Calculated properties

r2SCAN with HSE06 band edges run on ordered Mg0.125Zn0.875Se (F-43m, No. 216), F in an interstitial position, an ordered alloy (remark: a lower state may be missing; the host's gap may be too narrow) finished: transition level above valence band (+1/-1) = 0.48 eV, transition level below conduction band (+1/-1) = 2.01 eV
r2SCAN+rVV10 run on fluorinated MgO(111) (13.1 bridging F nm⁻²) with 1.1 HF nm⁻² adsorbed, 0.92 nm² cell finished: number of broken back bonds in the cell = 0
HISS + transition-state theory with a kT/h prefactor run on near-interface oxygen vacancy in a-Al2O3/a-SiO2, 6.1 Å into the amorphous SiO2 from interface 1, total charge +1, reaction: among the atoms of Si-H-Si, a step that breaks Si-H and forms O-H (remark: one path at one site in one model; a more direct path may be much lower; may include a change elsewhere in the stack; more than one step, with one saddle converged; a lower spin state wasn't relaxed; not checked against measurements) finished: log10 of the zero-point-corrected forward rate per second (at 125 °C) = -31.8, log10 of the zero-point-corrected forward rate per second (at 400 °C) = -13.3, log10 of the zero-point-corrected reverse rate per second (at 125 °C) = -0.2, log10 of the zero-point-corrected reverse rate per second (at 400 °C) = 5.4
HSE06 hybrid DFT run on monoclinic Ga2O3, N dopant on an O site adjacent to a Ga vacancy, on the Ga site with 4 O neighbours at a mean 1.84 Å and the O site with 3 Ga neighbours at a mean 1.91 Å, net spin 1 μB at charge +3 and 0 μB at charge +2, in a metastable form at charge +2 (remark: one charge is never the lowest (negative U); the same atoms are lower as another defect; it has rearranged away from the named sites; the host also self-traps holes; such energies were too low in their lab check) finished: vertical photoionization energy (hole release from charge +3) = 3.81 eV
a mean-field microkinetic model on r2SCAN+rVV10//rev-vdW-DF2 (worse than guessing on published processes) run on thermal Cu(hfac)2/H2O ALD process for Cu on Cu(111), doses: 10 Pa for 2 s then 100 Pa for 10 s, with 5 s purges, hfac: hexafluoroacetylacetonate (remark: this model missed its lab check; the precursor already loosens a ligand as it lands; the model has no sink for the precursor's carbon, so any that stays limits growth; saturation is unsure, as dense layers rebuild the surface; no growth of Cu, with solid C favoured; that may be false, as this functional puts deposition too far uphill) finished: net Cu growth per cycle (100 °C) = 0.00 atoms/nm², net Cu growth per cycle (200 °C) = 0.00 atoms/nm², net Cu growth per cycle (300 °C) = 0.00 atoms/nm²
LC-ωPBE-D3(BJ)/SMD//B3LYP-D4 run on aqueous cleavage of the Si-O bond of Si(SiH3)3-OH (a cluster model of silicon) by F⁻, 3 further explicit waters, etchant at 1 mol/L, associative path (remark: this method missed its lab check; rough, as its top isn't a saddle) finished: log10 of the Eyring rate per bond in s⁻¹ (25 °C, 1 mol/L of etchant) = -3.2
harmonic transition-state theory on rev-vdW-DF2 run on transfer of one hydrogen atom from CH3CHCH2* to the surface, leaving CH2CHCH2*, on RhAl(110) (Al/Rh-terminated, 5.9 preadsorbed Al(CH3)/nm²), 1.01 nm² cell (remark: this method missed its lab check on clean surfaces' barriers; the surface itself rearranges; an adsorbed state may be short-lived; the layer rearranges into a higher form than its reference, and a lower one may exist) finished: log10 of the backward rate constant in s⁻¹ (300 °C, per site at unit coverages) = 1.5
PW6B95-D3(BJ)//ωB97X-D3(BJ) run on the gas-phase silylation RhCl3 + SiHCl3 → Rh(SiCl3)Cl2 + HCl (remark: not checked against measurements; a ground state's spin is unsure) finished: activation enthalpy at 298 K (from separated reactants, singlet path) = -58.4 kJ/mol
RPBE-D3//r2SCAN+rVV10 run on SF6 adsorbed on Si(111), with one Cl on each top Si atom, coverage 0.87 per nm², intact (remark: not checked against measurements) finished: adsorption energy (negative if bound) = -0.14 eV
rev-vdW-DF2 run on SiH4 adsorbed on Si-terminated MnP-type RhSi(011) (axes b < a < c) precovered with 10.1 F per nm², 1.58 nm² cell (remark: the surface itself rearranges; the layer rearranges into a lower form than its reference; an adsorbed state may be short-lived; it may split as it lands; may include a further rebuilding of the surface) finished: net Bader charge on the adsorbate = 0.19 e, work function change on adsorption = -0.38 eV, highest harmonic wavenumber of the adsorbate = 2250 cm-1
optB86b-vdW on r2SCAN geometries run on TaSi2 (P6222), interstitial V (remark: not checked against measurements) finished: solution energy (against bulk V) = 3.46 eV
r2SCAN meta-GGA run on hexagonal La2O3 (P-3m1, No. 164), O self-interstitial, net spin 1 μB at charge +1 and 0 μB at charge 0 (remark: one charge is never the lowest (negative U); one charge would lose its carrier to a band; the host also self-traps holes; from an extrapolated curve; such barriers missed their lab check, and real ones can be far lower) finished: classical capture barrier from the configuration-coordinate curves (hole capture at charge 0) = 0.17 eV, Marcus capture barrier (hole capture at charge 0) = 0.18 eV
ωB97X-D3(BJ) run on gaseous SbCl2(NEtMe), name: dichloro(ethylmethylamido)antimony finished: Hirshfeld charge on the Sb atom = 0.47 e, least positive Hirshfeld charge on one Cl atom = -0.21 e, most positive Hirshfeld charge on one Cl atom = -0.18 e, Hirshfeld charge on the ethylmethylamido ligand = -0.07 e
RPBE//rev-vdW-DF2 run on the reaction CH2CC* → CHCC* + H* on Al/Ru-terminated RuAl(110) finished: activation barrier from the adsorbed reactant = 0.56 eV
r2SCAN on HSE06 geometries run on rutile SnO2 (P42/mnm), Al on Sn's site next to Sb on Sn's site, charge +1, spin 1/2, about C1 symmetry, nucleus: Al with 6 O at 1.85 to 2.12 Å, part of the defect, 2.12 Å from the atom with the most spin finished: quadrupole coupling eQVzz/h of ²⁷Al = -3.17 MHz, net spin on the atom (in its Voronoi cell) = -0.008 electrons
HSE06 on r2SCAN geometries run on amorphous In-Ga oxide (In:Ga = 1:5), Ga atom (with a share of the trapped electrons; neighbours O at 1.95, 2.04 and 2.15 Å; nearest metal Ga at 2.50 Å; 1.75 Å from the defect) at an O vacancy holding one H (charge -1; as H on metal; the missing O was bonded to 3 Ga; nearest metals Ga at 1.8 Å, Ga at 1.8 Å, Ga at 2.0 Å, Ga at 3.3 Å and Ga at 3.6 Å) (remark: such values missed their lab check; a learned potential made the glass; metals trap two of the electrons, and in HSE06 such forms are almost never as stable as charge +1) finished: quadrupole coupling C_Q of ⁷¹Ga = -26.2 MHz, field-gradient asymmetry η = 0.51
DD-r2SCAN run on rutile TiO2 (P42/mnm), F on O's site, net spin 0 μB at charge +1 and 1 μB at charge 0 (remark: depends on the cell's size) finished: transition level above valence band (+1/0) = 3.16 eV, transition level below conduction band (+1/0) = 0.31 eV
HSE06 on r2SCAN+rVV10 geometries run on 180° domain wall on (100) in ferroelectric orthorhombic Pca2_1 HfO2 with Mg substituted for Hf at the wall, with the tetragonal pattern reversed and the polar layers in register, charge -2, defect at (0, 0, 0) of the non-polar parent's cell, one defect per 51 Å² of wall, wall moving with oxygen crossing the cation plane (remark: not checked against measurements; uncorrected for its images' field, which can attract the wall) finished: barrier for the wall to step through the defect (easier direction) = 0.033 eV, barrier for the wall to step through the defect (harder direction) = 0.534 eV, highest overall climb for the wall to pass the defect (easier direction) = 0.453 eV, highest overall climb for the wall to pass the defect (harder direction) = 0.534 eV
r2SCAN meta-GGA run on Ga1 N1 (P63mc, No. 186), Ga-site Ti at a full basal ⟨a⟩ screw dislocation, Burgers vector 1/3⟨11-20⟩, line along ⟨11-20⟩, core structure: shuffle set, in the middle of a six-membered ring, one defect per 12.7 Å of line finished: distance from Ti to its nearest atom (in the bulk, charge +1) = 1.93 Å, Löwdin charge of Ti (in the bulk, charge +1) = 1.34 e
r2SCAN meta-GGA run on Ga1 P1 (F-43m, No. 216), silicon replacing phosphorus at the gallium core of the Lomer edge dislocation, Burgers vector 1/2⟨110⟩, line along ⟨110⟩, glide plane (001), core structure: 5/7 ring, one defect per 15.4 Å of line (remark: not checked against measurements; the crystal between the cell's cores is strongly sheared) finished: transition level above the bulk valence band (0/-1, in the bulk) = 0.08 eV
r2SCAN with a full core hole run on low-density non-crystalline InGaZnO4 (mass density 4.75 g/cm³), O atom (neighbours Ga at 1.83 Å (which has 4 O), Ga at 1.96 Å (5 O), In at 2.10 Å (6 O)), defect-free, quenched sample 6, 1 eV broadening, energy scale calibrated to ZnO's measured peak (remark: not checked against measurements; a learned potential made the glass) finished: peak cross-section of the O K-edge absorption (1st of 3 peaks) = 0.94 Mb, peak cross-section of the O K-edge absorption (2nd of 3 peaks) = 0.95 Mb, peak cross-section of the O K-edge absorption (3rd of 3 peaks) = 0.78 Mb
r2SCAN-D4//ωB97X-D3(BJ) run on the gas-phase ion-pair formation e⁻ + Si(NH2)(NMe2) → Si(NH2)⁻ + NMe2⁺ (rearranged) + e⁻ (remark: not checked against measurements; a ground state's spin is unsure) finished: thermochemical threshold energy at 0 K = 9.30 eV
rev-vdW-DF2 run on clean monoclinic HfO2(-111) surface, band of the Si-N stretch of N bonded to two C, Hf and Si (mixed with the symmetric Si-C stretch of CH3 bonded to Si; symmetric N-C stretch of CH3 bonded to N; one mode per cell) at the reacting site after the step SiMe2(NMe2)2 → SiMe2(NMe2)* + NMe2*, 1.3 nm² cell (remark: such values missed their lab check in r2SCAN+rVV10; the product may have lower forms) finished: harmonic wavenumber = 583 cm-1
r2SCAN meta-GGA run on layered hexagonal phase of ZnS with a magnesium cation fraction of 16.7%, constrained to stay flat, stress-free, one quasi-random Zn40Mg8S48 cell (remark: not checked against measurements) finished: lattice constant a = 3.995 Å, lattice constant c = 5.823 Å